First-principles data

Formula & System & Theory & Remark & Infrared intensity (per cell, field normal to the surface) [km/mol] \\
\hline
α-cristobalite SiO2(101) with 4.9 single silanols per nm² & band of the bend of OH bonded to Si (the higher in wavenumber of 2 such; one mode per cell) at the reacting site before the step Zn-O-H* + Hf(NMe2)4 → Zn-O-Hf(NMe2)3* + HNMe2 (earlier: ZnMe2 binds at O-H and loses Me as CH4, then H2O replaces the grafted group's Me with OH, releasing CH4), 1.6 nm² cell & DFT (PBEsol) & not checked against measurements & 12 \\